DFT results

BaRh₅As₃ (Cmcm); DFT (r2SCAN); shear modulus: 58 GPa; Young's modulus: 155 GPa
LuZnFeO₄ (R3m); hybrid DFT (HSE06); largest atomic moment: 3.91 μB; magnetisation: 0.00 T; lead of parallel spins over the best other order: -163 meV per magnetic atom
HgSnSe (Cmme); HSE06+D3; density: 8.74 g/cm³; energy above competing phases: 53 meV/atom
ZnIn2SnSb4 (Pc), (010) surface; DFT (r2SCAN) (remark: on (010), next to In and Sb); energy of H2's fragments side by side in r2SCAN: 0.54 eV
galena (PbS) (Fm-3m), (100) surface; r2SCAN+rVV10; ionization potential: 4.4 eV [expt.: PbS (Fm-3m): ionisation energy 5 eV (photoemission threshold)]
TmZnAlGe₂ (P3m1); DFT (r2SCAN); density: 6.78 g/cm³; energy above competing phases: -32 meV/atom; states at Fermi level: 0.15 per eV per atom
(010)-oriented K₂NaInP₂ surface (Ibam); DFT (r2SCAN); surface energy: 0.2 J/m²
(100)-oriented PrGaO₃ surface (Pnma); r2SCAN+rVV10 (remark: about 0.7 eV less on a face of like energy; 4f levels left out); semilocal electron affinity: 2.39 eV; semilocal ionisation energy: 6.98 eV
Sr₃Al₂O₆ (I4/mmm), V(O)×, O-rich; DFT (r2SCAN); defect formation energy: 6.3 eV
(201)-oriented Pd₄Cu₃ surface (C2/m); DFT (r2SCAN); surface energy: 1.6 J/m²
CsBiTe₂ (R3̄m); r2SCAN+rVV10; bulk modulus: 29 GPa
(001)-oriented Pt₃Bi₄Te₂ surface (C2/m); r2SCAN+D4; work function: 4.2 eV
AlGeO₃ (P3̄1m); an optimally tuned hybrid with spin-orbit coupling; calculated band gap: 6.3 eV
Ca₂HfO₄ (Pbam); r2SCAN+rVV10, averaged at 300 K; mean hole mass: 2.70 mₑ
PmTiSbO6 (P312); DFT (r2SCAN); energy of formation: -2.8 eV per atom
hcp Re; r2SCAN+rVV10; energy of formation: 0.0 eV per atom